Calculated properties

Al₂CO [#115] (+3% biaxial strain in the (001) plane) was studied in MACE-MPA-0 (machine-learned potential), where its E(ε) − E(0) equals 17.87 meV/atom and its average in-plane stress (tensile positive) equals 8.036 GPa. InAl3BiAs3 [Pm] was studied in PBEsol (remark: without LO-TO splitting), where its highest phonon wavenumber at q = 0 (without LO–TO splitting) equals 350 cm^-1.